DFT results

YMg2Ni in Cmcm was studied in r2SCAN, where its ρλ along the worst axis equals 26.2 ×10⁻¹⁶ Ω m².